DFT results

At the hybrid DFT (HSE06) level, a W_La center in amorphous lanthanum-oxygen (40 at.% La and 60 at.% O) (arithmetic mean over sites) (remark: this method failed its lab check; a learned potential made the glass) shows an E(0/−) - E_VBM of 4.09 eV, an E_CBM - E(0/−) of 0.69 eV, an E(3+/+) - E_VBM of 3.24 eV and an E_CBM - E(3+/+) of 1.54 eV.
At the DFT (r2SCAN) level, a C_i center in amorphous lanthanum-aluminum-oxygen (20 at.% La, 20 at.% Al and 60 at.% O) (arithmetic mean over sites) (remark: the same calculation in HSE06 failed its lab check; a learned potential made the glass) shows an E(2−/4−) - E_VBM of 3.10 eV, an E(2+/−) - E_VBM of 2.73 eV, an E(−/4−) - E_VBM of 3.12 eV and an E(2+/4−) - E_VBM of 2.92 eV.
According to DFT (r2SCAN), a Pt_i center in amorphous hafnium-oxygen (33.3 at.% Hf and 66.7 at.% O) (arithmetic mean over sites) (remark: the same calculation in HSE06 failed its lab check; a learned potential made the glass) has an E(2+/0) - E_VBM of 1.75 eV.
At the DFT (r2SCAN) level, a Na_i center in amorphous aluminum-nitrogen (50 at.% Al and 50 at.% N) (arithmetic mean over sites) (remark: the same calculation in HSE06 failed its lab check in oxides; a learned potential made the glass) shows an E(+/0) - E_VBM of 2.41 eV.
According to hybrid DFT (HSE06), a Ru_i center in amorphous zirconium-oxygen (33.3 at.% Zr and 66.7 at.% O) (arithmetic mean over sites) (remark: this method failed its lab check; a learned potential made the glass) has an E(4+/3+) - E_VBM of 1.62 eV, an E_CBM - E(4+/3+) of 3.59 eV, an E(3+/2+) - E_VBM of 2.29 eV, an E_CBM - E(3+/2+) of 2.92 eV, an E(2+/+) - E_VBM of 3.38 eV and an E_CBM - E(2+/+) of 1.83 eV.
At the hybrid DFT (HSE06) level, Si on O's site in amorphous In2O3 (mean over sites) (remark: this method failed its lab check; a learned potential made the glass; only 1 of 5 sites gave a value) shows an E(2+/0) - E_VBM of 2.77 eV and an E_CBM - E(2+/0) of -0.85 eV.
At the hybrid DFT (HSE06) level, a Ti_Hf center in amorphous lanthanum-hafnium-oxygen (18.2 at.% La, 18.2 at.% Hf and 63.6 at.% O) (arithmetic mean over sites) (remark: this method failed its lab check; a learned potential made the glass) shows an E(+/0) - E_VBM of 0.80 eV, an E_CBM - E(+/0) of 4.53 eV, an E(0/−) - E_VBM of 3.96 eV and an E_CBM - E(0/−) of 1.37 eV.
At the hybrid DFT (HSE06) level, holes trapped by the film itself in amorphous germanium-arsenic-selenium (20 at.% Ge, 30 at.% As and 50 at.% Se) (arithmetic mean over sites) (remark: this method missed its lab check; a learned potential made the glass) shows an E(2+/+) - E_VBM of 0.46 eV, an E_CBM - E(2+/+) of 1.25 eV, an E(+/0) - E_VBM of 0.22 eV, an E_CBM - E(+/0) of 1.48 eV, an E(2+/0) - E_VBM of 0.34 eV and an E_CBM - E(2+/0) of 1.37 eV.
At the hybrid DFT (HSE06) level, W on Al's site in amorphous MgAl2O4 (mean over sites) (remark: this method failed its lab check; a learned potential made the glass) shows an E(0/−) - E_VBM of 4.76 eV and an E_CBM - E(0/−) of 0.42 eV.
According to DFT (r2SCAN), interstitial Fe in amorphous Al2O3 (mean over sites) (remark: the same calculation in HSE06 failed its lab check; a learned potential made the glass) has an E(3+/2+) - E_VBM of 0.51 eV, an E(2+/+) - E_VBM of 2.61 eV and an E(+/0) - E_VBM of 3.83 eV.
According to hybrid DFT (HSE06), a C_O center in amorphous zinc-tin-oxygen (20 at.% Zn, 20 at.% Sn and 60 at.% O) (arithmetic mean over sites) (remark: this method failed its lab check; a learned potential made the glass; only 3 of 6 sites gave a value) has an E(+/0) - E_VBM of 2.52 eV and an E_CBM - E(+/0) of 0.03 eV.
According to DFT (r2SCAN), interstitial O in amorphous InGaZnO4 (mean over sites) (remark: the same calculation in HSE06 failed its lab check; a learned potential made the glass) has an E(+/0) - E_VBM of 0.13 eV, an E(0/−) - E_VBM of 0.91 eV, an E(−/2−) - E_VBM of 0.63 eV and an E(0/2−) - E_VBM of 0.77 eV.
According to hybrid DFT (HSE06), a H_O center in amorphous yttrium-oxygen (40 at.% Y and 60 at.% O) (arithmetic mean over sites) (remark: this method failed its lab check; a learned potential made the glass) has an E(+/0) - E_VBM of 4.53 eV, an E_CBM - E(+/0) of 0.66 eV, an E(0/−) - E_VBM of 4.74 eV and an E_CBM - E(0/−) of 0.46 eV.
According to hybrid DFT (HSE06), a Sr_La center in amorphous lanthanum-silicon-oxygen (18.2 at.% La, 18.2 at.% Si and 63.6 at.% O) (arithmetic mean over sites) (remark: this method failed its lab check; a learned potential made the glass) has an E(0/−) - E_VBM of 1.11 eV and an E_CBM - E(0/−) of 4.72 eV.
According to DFT (r2SCAN), a Nb_Hf center in amorphous aluminum-hafnium-oxygen (25 at.% Al, 12.5 at.% Hf and 62.5 at.% O) (arithmetic mean over sites) (remark: the same calculation in HSE06 failed its lab check; a learned potential made the glass) has an E(+/0) - E_VBM of 2.89 eV and an E(0/−) - E_VBM of 3.78 eV.
According to hybrid DFT (HSE06), P on Si's site in amorphous Hf2Si2O5N2 (mean over sites) (remark: this method failed its lab check in oxides; a learned potential made the glass) has an E(+/−) - E_VBM of 3.17 eV and an E_CBM - E(+/−) of 1.22 eV.